Calculated properties

We ran LAK on r2SCAN geometries on cubic ZnS (F-43m) with I on 3.12% of the S sites (8.0×10²⁰ cm⁻³) (periodic array of neutral dopants, at the undoped r2SCAN lattice, no spin-orbit coupling) (remark: not checked against measurements) and found that its carrier group velocity at the Fermi surface divided by that of the pristine host band, corrected for the array's zone folding is 1, its spectral weight of the unfolded band at the Fermi surface is 80 %, its iodine admixture in the band at the Fermi energy is 0.4 % and its replaced-atom character of the undoped band at the Fermi surface is 1.7 %. When 2H-CdS (P6₃mc) with Ga substituting for 2.78% of the Cd, 5.5×10²⁰ cm⁻³ (neutral dopant repeated periodically, cell clamped at the dopant-free r2SCAN+rVV10 lattice, SO coupling ignored) is calculated with TASK on r2SCAN geometries (remark: not checked against measurements), the carrier group velocity at the Fermi surface divided by that of the pristine host band, corrected for the array's zone folding is 0.96, the spectral weight of the unfolded band at the Fermi surface is 77 %, the gallium admixture in the band at the Fermi energy is 12 % and the replaced-atom character of the undoped band at the Fermi surface is 1.5 %. When AlP (F-43m) with Si on 1.56% of the Al sites (3.8×10²⁰ cm⁻³) (periodic array of neutral dopants, at the undoped r2SCAN lattice, no spin-orbit coupling) is calculated with HSE06 on r2SCAN geometries (remark: not checked against measurements), the carrier group velocity at the Fermi surface divided by that of the pristine host band, corrected for the array's zone folding is 0.98, the spectral weight of the unfolded band at the Fermi surface is 96 %, the silicon admixture in the band at the Fermi energy is 3.4 % and the replaced-atom character of the undoped band at the Fermi surface is 0.8 %. When Ta-doped rutile GeO2 (P42/mnm) with 2.08% of the Ge sites substituted (7.5×10²⁰ cm⁻³) (periodically doped with neutral impurities, r2SCAN cell parameters from before doping, excluding SOC) is calculated with LAK on r2SCAN geometries (remark: not checked against measurements; dopant states pin the Fermi level, so the carrier count is an estimate), the conduction electron group velocity as a fraction of the undoped band's at the filling level for one electron per dopant atom, corrected for folding by the dopant superlattice is 0.99, the Bloch spectral weight of the unfolded CB where E_F would lie if each dopant donated one electron is 97 %, the Ta-projected weight of the conduction band at the E_F expected for one electron per dopant is 0.2 % and the replaced-atom character of the undoped conduction band at the energy corresponding to a filling of one electron per dopant is 1.2 %. When sodium-doped ZnSe (F-43m) with a dopant concentration of 3.4×10²⁰ atoms/cm³ (1.56% of the zinc replaced) (periodically doped with neutral impurities, r2SCAN cell parameters from before doping, excluding SOC) is calculated with DFT (r2SCAN) (remark: not checked against measurements), the carrier group velocity at the Fermi surface divided by that of the pristine host band, corrected for the array's zone folding is 0.86, the spectral weight of the unfolded band at the Fermi surface is 83 %, the sodium admixture in the band at the Fermi energy is 0.2 % and the replaced-atom character of the undoped band at the Fermi surface is 0.3 %. When R3m-structured InGaZnO4 with 7.7×10²⁰ Sr atoms per cubic centimeter in place of 6.25% of its Zn atoms (ordered uncharged dopants of point symmetry m, crystal with separate gallium and zinc layers, r2SCAN-optimized lattice of the undoped material, spin-orbit effects ignored) is calculated with LAK on r2SCAN geometries (remark: not checked against measurements), the conduction electron group velocity as a fraction of the undoped band's at the filling level for one electron per dopant atom, corrected for folding by the dopant superlattice is 0.99, the Bloch spectral weight of the unfolded CB where E_F would lie if each dopant donated one electron is 98 %, the Sr-projected weight of the conduction band at the E_F expected for one electron per dopant is 0.2 % and the replaced-atom character of the undoped conduction band at the energy corresponding to a filling of one electron per dopant is 0.5 %. We ran DFT (r2SCAN) on c-BN:Ge (F-43m) with Ge_B on 6.25% of B sites, 5.3×10²¹ cm⁻³ (periodically doped with neutral impurities, r2SCAN cell parameters from before doping, excluding SOC) (remark: not checked against measurements) and found that its carrier group velocity at the Fermi surface divided by that of the pristine host band, corrected for the array's zone folding is 1, its spectral weight of the unfolded band at the Fermi surface is 94 %, its germanium admixture in the band at the Fermi energy is 14 % and its replaced-atom character of the undoped band at the Fermi surface is 4.1 %. When InGaZnO4:Lu (R3m, 11.1% substitution on the Ga site, [Lu] = 1.4×10²¹ cm⁻³) (Ga/Zn layer-ordered crystal, periodic neutral dopants, pristine r2SCAN cell, no SOC) is calculated with HSE06 on r2SCAN geometries (remark: not checked against measurements), the conduction electron group velocity as a fraction of the undoped band's at the filling level for one electron per dopant atom, corrected for folding by the dopant superlattice is 1, the Bloch spectral weight of the unfolded CB where E_F would lie if each dopant donated one electron is 97 %, the Lu-projected weight of the conduction band at the E_F expected for one electron per dopant is 1.1 % and the replaced-atom character of the undoped conduction band at the energy corresponding to a filling of one electron per dopant is 1.8 %. When InAlP2 (P-4m2) with Be on 12.5% of the Al sites (1.4×10²¹ cm⁻³) (ordered alloy, periodic array of neutral dopants, at the undoped r2SCAN lattice, no spin-orbit coupling) is calculated with LAK on r2SCAN geometries (remark: not checked against measurements), the carrier group velocity at the Fermi surface divided by that of the pristine host band, corrected for the array's zone folding is 1.01, the spectral weight of the unfolded band at the Fermi surface is 93 %, the beryllium admixture in the band at the Fermi energy is 1.3 % and the replaced-atom character of the undoped band at the Fermi surface is 0.7 %. We ran DFT (r2SCAN) on wurtzite CdS (P63mc) with I on 2.78% of the S sites (5.5×10²⁰ cm⁻³) (periodic array of neutral dopants, at the undoped r2SCAN+rVV10 lattice, no spin-orbit coupling) (remark: not checked against measurements) and found that its carrier group velocity at the Fermi surface divided by that of the pristine host band, corrected for the array's zone folding is 1, its spectral weight of the unfolded band at the Fermi surface is 98 %, its iodine admixture in the band at the Fermi energy is 1.1 % and its replaced-atom character of the undoped band at the Fermi surface is 1.5 %. When β-Ga2O3 (space group C2/m) doped with 1.6×10²¹ cm⁻³ Ta (4.17% substitution on the Ga sublattice) (charge-neutral periodic doping, site bonded to 6 oxygen atoms, cell fixed to the undoped r2SCAN lattice, dopant site symmetry m, no spin-orbit interaction) is calculated with HSE06 on r2SCAN geometries (remark: not checked against measurements), the carrier group velocity at the Fermi surface divided by that of the pristine host band, corrected for the array's zone folding is 1, the spectral weight of the unfolded band at the Fermi surface is 96 %, the tantalum admixture in the band at the Fermi energy is 1.5 % and the replaced-atom character of the undoped band at the Fermi surface is 2.1 %. We ran LAK on r2SCAN geometries on Ta-doped MgZnO2 (Pmc2₁), 6.25% Ta_Mg, 1.3×10²¹ cm⁻³ (ordered alloy, periodic array of neutral dopants, at the undoped r2SCAN lattice, site symmetry 1, no spin-orbit coupling) (remark: not checked against measurements; another form is close in energy, and other methods may prefer it) and found that its carrier group velocity at the Fermi surface divided by that of the pristine host band, corrected for the array's zone folding is 0.79, its spectral weight of the unfolded band at the Fermi surface is 76 %, its tantalum admixture in the band at the Fermi energy is 16 % and its replaced-atom character of the undoped band at the Fermi surface is 0.6 %. We ran DFT (r2SCAN) on monoclinic Ga2O3 (β phase, C2/m) with a substitutional Y density of 6.3×10²⁰/cm³ (1.67% of the Ga lattice sites) (ordered neutral dopants, site CN = 6 (O neighbors), undoped-host lattice (r2SCAN), w/o SOC) (remark: not checked against measurements) and found that its conduction electron group velocity as a fraction of the undoped band's at the filling level for one electron per dopant atom, corrected for folding by the dopant superlattice is 0.99, its Bloch spectral weight of the unfolded CB where E_F would lie if each dopant donated one electron is 97 %, its Y-projected weight of the conduction band at the E_F expected for one electron per dopant is 0.3 % and its replaced-atom character of the undoped conduction band at the energy corresponding to a filling of one electron per dopant is 0.9 %. We ran TASK on r2SCAN geometries on MgZnO2 (Pmc21) with Hf on 3.12% of the Mg sites (6.6×10²⁰ cm⁻³) (ordered alloy, periodic array of neutral dopants, at the undoped r2SCAN lattice, no spin-orbit coupling) (remark: not checked against measurements) and found that its carrier group velocity at the Fermi surface divided by that of the pristine host band, corrected for the array's zone folding is 1.01, its spectral weight of the unfolded band at the Fermi surface is 94 %, its hafnium admixture in the band at the Fermi energy is 1.0 % and its replaced-atom character of the undoped band at the Fermi surface is 0.2 %. We ran TASK on r2SCAN geometries on AlP (F-43m) with Cd on 3.12% of the Al sites (7.6×10²⁰ cm⁻³) (periodic array of neutral dopants, at the undoped r2SCAN lattice, no spin-orbit coupling) (remark: not checked against measurements; the mass is rough, as the band is strongly mixed) and found that its carrier group velocity at the Fermi surface divided by that of the pristine host band, corrected for the array's zone folding is 0.93. We ran HSE06 on r2SCAN geometries on GaAlAs2 (P-4m2) doped with magnesium to 6.8×10²⁰ cm⁻³ (6.25% of the aluminum sites) (non-SOC calculation, ordered alloy host at its undoped r2SCAN lattice constants, periodic neutral impurity array) (remark: not checked against measurements) and found that its carrier group velocity at the Fermi surface divided by that of the pristine host band, corrected for the array's zone folding is 0.97, its spectral weight of the unfolded band at the Fermi surface is 94 %, its magnesium admixture in the band at the Fermi energy is 0.7 % and its replaced-atom character of the undoped band at the Fermi surface is 0.5 %. When silicon-doped InSb (F-43m) with a dopant concentration of 2.3×10²⁰ atoms/cm³ (1.56% of the indium replaced) (neutral dopant repeated periodically, cell clamped at the dopant-free r2SCAN+rVV10 lattice, SO coupling ignored) is calculated with LAK on r2SCAN geometries (remark: not checked against measurements; the band is ill-defined at some k-points), the carrier group velocity at the Fermi surface divided by that of the pristine host band, corrected for the array's zone folding is 1, the spectral weight of the unfolded band at the Fermi surface is 94 %, the silicon admixture in the band at the Fermi energy is 2.2 % and the replaced-atom character of the undoped band at the Fermi surface is 0.8 %. When InSb (F-43m) with Ge on 6.25% of the Sb sites (9.0×10²⁰ cm⁻³) (periodic array of neutral dopants, at the undoped r2SCAN+rVV10 lattice, no spin-orbit coupling) is calculated with TASK on r2SCAN geometries (remark: not checked against measurements), the carrier group velocity at the Fermi surface divided by that of the pristine host band, corrected for the array's zone folding is 1.01, the spectral weight of the unfolded band at the Fermi surface is 94 %, the germanium admixture in the band at the Fermi energy is 6.0 % and the replaced-atom character of the undoped band at the Fermi surface is 4.9 %.